{"formula": "Ag₇HgAl₄", "sg": "P1", "case": "closely spaced dopants", "xc": "DFT (r2SCAN)", "minimum distance between the two mercury atoms [Å]": 2.992}
{"formula": "Zr₂AuZn", "sg": "P4/mmm", "xc": "r2SCAN+SOC", "volume [Å³/atom]": 18.9}
{"formula": "PdGeS₂Se", "sg": "C2/m", "case": "Te replacing S (2-fold site), 1 out of 12", "xc": "DD-r2SCANH", "calculated largest eigenvalue gap in the neighborhood of the Fermi level [eV]": 1.868, "calculated HOMO-LUMO gap [eV]": 1.868}
{"formula": "Hf₂Zr₃C₂N₃", "sg": "Cm", "case": "neutral native N interstitial, 30-site supercell", "xc": "DFT (r2SCAN)", "maximum host-atom displacement [Å]": 0.177}